GeC, two-dimensional structure, two layers, turned 180°, C over C | HSE06 | VBM depth below vacuum 5.1 eV
barium strontium titanium oxide (BaSrTi2O6) (P4/mmm, #123), 1 + 1 superlattice | SevenNet-l3i5 (machine-learned potential) | average volume per atom 13 A^3/atom
NbReP2 (Pmm2) | PBEsol | density of electronic states g(E) within roughly 0.4 eV on either side of the Fermi level 0.484 states/eV per atom
Ca-La compound CaLa (P4/mmm, #123), 1 + 1 superlattice | SCAN | density of electronic states g(E) within roughly 0.4 eV on either side of the Fermi level 1.619 states/eV per atom
Ta-W-Mo compound TaWMo4 (Cmmm, #65), 1 + 1 superlattice | PBE | density of electronic states g(E) within roughly 0.4 eV on either side of the Fermi level 0.536 states/eV per atom
InTe, sheet, two layers, parallel, Te over In | PBE+D3(BJ) | E_vac − E_CBM 4.0 eV
MoSe2, sheet, two layers, parallel, Se over Mo | PBE+D3(BJ) (remark: doubtful) | VBM depth below vacuum 5.1 eV
Bi2SSe2, sheet, two layers, parallel, Se over Se | PBEsol+D3(BJ) | E_vac − E_CBM 4.9 eV
Hf-Al-Sn compound Hf6AlSn (Pm-3, #200) | rev-vdW-DF2 | density of electronic states g(E) within roughly 0.4 eV on either side of the Fermi level 1.058 states/eV per atom
SnSSe, sheet, two layers, turned 180°, Se over Sn | revPBE+D3 (remark: doubtful) | E_vac − E_CBM 5.9 eV
TaMoN2 (P-6m2) | PET-OMat-S (machine-learned potential) | average volume per atom 11 A^3/atom
CdF2, sheet | HSE06 | theoretical minimum direct band gap 5.895 eV
CoZnOTe (P3m1) | PBE | net magnetic moment μ 0.6 μ_B/atom
In2SeS, two-dimensional structure | LDA (remark: doubtful) | VBM depth below vacuum 6.5 eV
cadmium chloride (CdCl2), two-dimensional structure, two layers, parallel, Cl over a deeper Cl | HSE06 | E_vac − E_CBM 3.8 eV
SnSiCS, two-dimensional structure, two layers, parallel, Sn over Sn | LDA (remark: doubtful) | E_vac − E_CBM 3.6 eV